{"compound": "Co(0001) at zero adsorbate coverage", "system": "etch step CHF3(g) → CHF2 (on 2 Co) + F (on 3 Co) (CHF3 breaking its C-F bond), 0.84 nm^2 surface supercell", "method": "r²SCAN+rVV10", "difference in zero-point energy between the transition state and the adsorbed state (TS minus adsorbed) [eV]": -0.11, "zero-point contribution to the energy of the transition state above the separated reactants [eV]": -0.10, "zero-point energy change upon adsorption prior to reaction [eV]": 0.01, "ZPE correction to the reaction energy (separated reactants → product) [eV]": -0.07}
{"compound": "bare W(110)", "system": "reaction WOCl4 → WOCl3* + Cl* at a full inhibitor layer of butanethiol (bound by BuSH → C4H9* + S* + ½ H2; 2.7 per nm²), less one molecule per cell,, 1.48 nm² cell, gas at 10 Pa", "method": "transition-state theory on rev-vdW-DF2//r²SCAN+rVV10", "remark": "not checked against measurements; an unconfirmed saddle; the product can fall back, so it assumes a further step that takes 1 s; with estimated vibrations", "lg(r_net / s⁻¹) per site, competing pathways excluded, T = 250 °C": 2.9, "lg(r_net / s⁻¹) per site, competing pathways excluded, T = 400 °C": 2.2, "lg(r_net / s⁻¹) per site, competing pathways excluded, T = 550 °C": 1.8}
{"compound": "C on O's site near the interface of amorphous Al2O3 on amorphous InGaZnO4", "system": "1.2 Å into the amorphous InGaZnO4 from interface 1", "method": "HISS", "remark": "one site in one model; one charge is only metastable; includes a wider rearrangement of the stack; its depth differs with its charge; the same calculation in HSE06 missed its lab check", "E_t − E_v (0/-1), a-InGaZnO4 [eV]": 4.84, "E_t − E_v (0/-2), a-InGaZnO4 [eV]": 4.67}
{"compound": "gas-phase electron-impact dissociative ionization SbO(OH)2 + e⁻ → OH⁺ + SbO(OH) + 2e⁻", "method": "ωB97M-V//ωB97X-D3(BJ)", "remark": "not checked against measurements", "thermochemical threshold at 0 K [eV]": 14.91}
{"compound": "bare (110) face of molybdenum", "system": "reaction C2H5O* + H2O → EtOH + OH* at a full inhibitor layer of ethanol (bound by EtOH → C2H5O* + ½ H2; 5.9 per nm²), simulation cell cross-section 1.54 nm²", "method": "rev-vdW-DF2//r²SCAN+rVV10", "remark": "r2SCAN+rVV10 missed its lab check on layers' densities and losses; a barrierless path may exist; includes a rearrangement of the surface; the reference surface relaxed to a lower form", "E_a from the adsorbed state [eV]": 0.01}
{"compound": "disordered RuO2 layer on Ru(0001), with 3.8 OH per nm² (a model of ruthenium's native oxide)", "system": "reaction O-H* + Ru(tmm)(CO)3 → O-Ru(CO)3(tmm·H)* (Ru(tmm)(CO)3 = tricarbonyl(trimethylenemethane)ruthenium) at a full inhibitor layer of bis(dimethylamino)dimethylsilane (bound by SiMe2(NMe2)2 + H* → SiC4H12N* + C2H7N; 1.9 per nm²), less one molecule per cell,, 1.57 nm² cell, gas at 10 Pa", "method": "transition-state theory on optB88-vdW//r²SCAN+rVV10", "remark": "not checked against measurements; from a constrained structure, not a true saddle; its electronic state is in doubt; one patch of a glass that a learned potential made; other bonds change too; the product can fall back, so it assumes a further step that takes 1 s; the true top may be higher; with estimated vibrations", "lg(r_net / s⁻¹) per site, competing pathways excluded, T = 150 °C": -1.9, "lg(r_net / s⁻¹) per site, competing pathways excluded, T = 250 °C": -4.3, "lg(r_net / s⁻¹) per site, competing pathways excluded, T = 350 °C": -5.8}
{"compound": "SiMe2Cl2 adsorbed on hydroxylated monoclinic HfO2(-111), with 2.3 terminal OH and 2.3 bridging OH per nm²", "system": "coverage 0.76 per nm², intact", "method": "r²SCAN+rVV10", "remark": "partly dissociated, with a bond stretched by over 18%; at best metastable, as a reacted form is lower in r2SCAN+rVV10", "surface deformation energy [eV]": 1.29, "distortion energy of the adsorbate, E_dist,ads [eV]": 3.09, "interaction energy (E_int) of the distorted fragments, adsorbate and surface [eV]": -5.58, "nonlocal dispersion component of E_ads [eV]": -0.48}
{"compound": "α-As2Te3", "space_group": "C2/m", "system": "Si substituting for As (Si_As), Wyckoff position 4i, 6-fold coordinated by Te at 2.87 Å on average, Δμ_i = 0 for all elements (elemental references)", "method": "HSE06", "remark": "not checked against measurements", "formation energy ΔE_f with the Fermi level at the center of the bandgap [eV]": 0.26, "lowest-formation-energy charge state at midgap [e]": 1, "formation energy (charge +1, Fermi level at VBM) [eV]": -0.12, "formation energy (charge 0, Fermi level at VBM) [eV]": 0.31, "formation energy (charge -1, Fermi level at VBM) [eV]": 0.79}
{"compound": "dissociation of adsorbed Ta(HI)NI3 to adsorbed TaNI3 and HI on N-terminated ε-TaN(10-11)", "method": "r²SCAN+rVV10//rev-vdW-DF2", "remark": "the same calculation in rev-vdW-DF2 missed its lab check; the path may rise further; only an estimate, as no saddle converged", "forward barrier E_a,fwd, referenced to the adsorbed reactant [eV]": 0.00}
{"compound": "non-crystalline In–Ga–Zn oxide with [In]:[Ga]:[Zn] = 1:1:2", "system": "O vacancy (charge +1; the missing O was bonded to 2 Ga and 1 Zn; nearest metals Ga at 1.5 Å, Ga at 1.8 Å, Zn at 2.0 Å, In at 3.2 Å and Zn at 3.2 Å)", "method": "LAK on r²SCAN geometries", "remark": "not checked against measurements; a learned potential made the glass; the structure isn't a minimum in HSE06; this form is never the stable one in HSE06", "RMS field spread σ_B of the whole In, Ga and H EPR hyperfine pattern about its center of gravity [mT]": 50.5, "standard deviation of the full EPR spectrum due to In, Ga and H hyperfine splittings excluding the largest-contributing nucleus [mT]": 15.0, "spin participation ratio (as a fraction of a cell of about 160 atoms)": 0.056}
{"compound": "Co substituting for Ir at the Σ5 (310)[001] symmetric tilt grain boundary in CsCl-type IrAl", "system": "one solute atom per 0.85 nm²", "method": "RPBE", "remark": "not checked against measurements", "Rice-Wang change in work of separation per solute atom, solute at its most stable site on either fracture surface (negative if embrittling) [eV]": 0.14}
{"compound": "an O vacancy near the interface of amorphous HfO2 on amorphous In3GaZn2O8", "system": "5.1 Å into the amorphous HfO2 from interface 1, total charge +1, reaction: H in the O vacancy → the vacancy + H on a nearby anion", "method": "r²SCAN", "remark": "one path at one site in one model; may include a change elsewhere in the stack; a lower spin state wasn't relaxed; only H's modes are counted; not checked against measurements", "forward-barrier shift from zero-point motion with hydrogen [eV]": -0.050, "ZPE(TS) − ZPE(initial state), D isotope [eV]": -0.035, "change in reverse barrier height due to zero-point energy, H case [eV]": -0.171, "ΔZPE‡_rev (D) [eV]": -0.121, "zero-point energy correction to the reaction energy, with hydrogen [eV]": 0.121, "ZPE correction to the reaction energy (D) [eV]": 0.086}
{"compound": "amorphous SiO2 after drying, with 1.4 free OH/nm² and exposed, strained Si centers", "system": "O atom (bonded to Ru, and to Si of the surface) of intact adsorbed RuO4, surface concentration Γ = 0.69 nm⁻²", "method": "r²SCAN ΔSCF on r²SCAN+rVV10 geometries", "remark": "not checked against measurements; one small patch, and a learned potential made the glass; the surface is metastable, as it has a lower form; less sure, as electrons probably drifted into a level that the hole pulls down", "O 1s BE shift (reference: O attached to Ru in RuO4 vapor) [eV]": -0.79, "final-state term of ΔBE(O 1s) vs. gas-phase RuO4 (reference O bonded to Ru) [eV]": -1.09}
{"compound": "atomic H adsorbed on Ni/Si-terminated NiSi(010) (axes b < a < c)", "method": "rev-vdW-DF2", "remark": "this method missed its lab check", "formation energy referenced to gas-phase H2 [eV]": -0.45}
{"compound": "monoclinic InGaZnO4", "space_group": "P2/m", "system": "vacancy–Si defect pair (V_In–Si_Ga), Ga and Zn ordered in rows, charge -1, spin 1/2, on the In site with 6 O at a mean 2.19 Å, about C1 symmetry, nucleus: O with 1 Zn at 2.02 Å and 2 In at 2.24 Å, with the most spin", "method": "HSE06", "isotropic ¹⁷O HFCC [MHz]": -50.4, "¹⁷O anisotropic HFCC A_aniso (A∥ = A_iso + 2A_aniso) [MHz]": -133, "¹⁷O C_Q [MHz]": -14.5, "nuclear quadrupole coupling asymmetry η": 0.05, "∫(ρ↑ − ρ↓) dV over the atom's Voronoi cell [electrons]": 0.927, "s-orbital spin population in the atom's PAW sphere [electrons]": 0.013}
{"compound": "clean (110)-oriented RuAl surface", "system": "surface Al atom (bonded to 6 Ru and 2 Al, and to F of the adsorbate; 0.1 Å above the adsorbate-free surface's top heavy atom; one of 2 alike) beside reacted XeF2 (split into Xe (on Ru), F (on Al) and F (on Al and Ru)), surface concentration Γ = 1.00 nm⁻²", "method": "r²SCAN on r²SCAN+rVV10 geometries", "remark": "other products may be lower", "Bader atomic charge q(Al) in the electronic ground state [e]": 1.99, "Bader charge on core-ionised Al, counting the hole's positive charge [e]": 0.86}